First-principles data

1. tetragonal rutile tin dioxide, In-on-Sn substitution paired with an Al-on-Sn substitution, charge -1, spin 1/2, about Cs symmetry, nucleus: Sn with 6 O at 2.06 to 2.10 Å, 3.56 Å from the atom with the most spin: HSE06 (remark: the isotropic part lacks core polarization) A(¹¹⁹Sn) principal value (smallest in magnitude) 21.3 MHz, A(¹¹⁹Sn) principal value (middle in magnitude) 22.4 MHz, largest-magnitude principal value of the ¹¹⁹Sn hyperfine tensor 22.9 MHz